Calculated properties

With r2SCAN, we obtain for Ge5Nb3Sn in C2 an E_f of -0.3 eV atom⁻¹.
Calculations on RuScZn5 in P4/mmm with LAK (remark: doubtful: it includes the strain energy of another functional's geometry) yield an E_f of -0.1 eV atom⁻¹.
Calculations on CdMgS3Zn in P6_3mc with SCAN+rVV10 yield an E_f of -1.1 eV atom⁻¹.
With PBEsol, we obtain for Fe3GeMn2 in P6_3/mmc an E_f of 0.0 eV atom⁻¹.
Calculations on W3Se4 in P63/m with PBEsol yield an E_f of -0.1 eV atom⁻¹.
Calculations on AgMo4Ru5 in C2/m with HSE06 (remark: doubtful: it includes the strain energy of another functional's geometry) yield an E_f of 0.2 eV atom⁻¹.
Calculations on C10H12N2 in P-1 with MS-PBEl (remark: doubtful: it includes the strain energy of another functional's geometry) yield an E_f of -0.1 eV atom⁻¹.
With PET-OMat-S (machine-learned potential), we obtain for CMo3N3Nb in P3m1 an E_f of -0.5 eV atom⁻¹.
With r2SCAN, we obtain for CdInAsS in R3m an E_f of -0.6 eV atom⁻¹.
Calculations on CoMn4Ni15 in P4/mmm with PBEsol yield an E_f of -0.1 eV atom⁻¹.
Calculations on GeMoSiTaV2 in Pm with PET-OMat-S (machine-learned potential) yield an E_f of -0.4 eV atom⁻¹.
Calculations on Co2KS2 in I4/mmm with LDA (remark: doubtful: it includes the strain energy of another functional's geometry) yield an E_f of -0.7 eV atom⁻¹.
Calculations on Br2Cl2Cs2F2Ge in Fmmm with HSE06 yield an E_f of -1.9 eV atom⁻¹.
Calculations on Ca3Nb2O8 in R-3m with LDA (remark: doubtful: it includes the strain energy of another functional's geometry) yield an E_f of -3.3 eV atom⁻¹.
Calculations on IrMgSn2 in Cmcm with PBEsol yield an E_f of -0.4 eV atom⁻¹.
With RPA@PBEsol, we obtain for CdCoFe in P6_3/mmc (remark: doubtful: it includes the strain energy of another functional's geometry) an E_f of 0.3 eV atom⁻¹.